Computed values

Within vdW-DF3-opt1, Ru2ZrHfSb2 (P-4m2) (+1.2% uniaxial strain along [110]) is found to have a volume of 20.7 Å³ per atom.
Within HSE06, B3P2N (P3m1) is found to have a volume of 9.6 Å³ per atom.
GaNb (Cmcm) was studied in PBEsol, where its compression modulus equals 171 GPa.
NiAgV6 (Pm-3) was studied in PET-OMat-S (machine-learned potential), where its lowest optical phonon frequency at Γ (imaginary shown as negative) equals 125.8 cm^-1.
Au2AgTeSe3Cl (Cm) was studied in r2SCAN, where its formation energy from the elements equals -0.09 eV atom⁻¹.
Cu2CdSiSe4 (Pmn21) (+3% uniaxial strain along [010], other dimensions held) was studied in PBEsol (remark: without LO-TO splitting), where its ω_max(Γ) equals 391 cm^-1.
Ga6CdMgBa2 (C222) was studied in r2SCAN, where its volume equals 23.7 Å³ per atom.
Within HSE06, Cd2AgCuBa2S5 (Cm) (+1.5% biaxial strain in the (001) plane) is found to have a calculated smallest direct gap of 1.960 eV, a total energy per atom referenced to zero strain of 2.891 meV/atom and a mean in-plane stress (negative in compression) of 1.261 GPa.